At the GGA-PBEsol level, CaP4 (P21/c) shows a bulk modulus of 51 GPa.
According to GGA-PBEsol, MgS (F-43m) has a longitudinal speed of sound in a polycrystal of 6.321 km/s, a transverse speed of sound in a polycrystal of 2.973 km/s and an elastic Debye temperature of 352.6 K.
According to r2SCAN meta-GGA, neutral antisite palladium on the germanium sublattice in Ca2 Ge3 Pd6 (P31m, trigonal) (33-atom cell) has a density of states within about 0.4 eV of the Fermi level of 0.446 states/eV per atom.
According to GGA-PBEsol, a (11-20) slab of Ba1 Gd1 O2 (R-3m, rhombohedral) (7.1 Å film) has a mean distance to the nearest neighbour of 2.327 Å, a distance between the film's outermost nuclei of 6.291 Å and a shortest distance between two atoms of 2.176 Å.